With HSE06, we obtain for the point defect Y_{In} in cubic indium sesquioxide (charge +1, spin 1/2, on the In site with 6 O at a mean 2.19 Å, about C2 symmetry, nucleus: Y with 6 O at 2.19 to 2.30 Å, part of the defect, 3.69 Å from the atom with the most spin) (remark: the isotropic part lacks core polarization) a smallest-magnitude principal component of A(⁸⁹Y) of -0.03 MHz, a ⁸⁹Y HFC principal value (middle in magnitude) of 0.03 MHz and a ⁸⁹Y principal hyperfine coupling constant (largest in magnitude) of 0.18 MHz.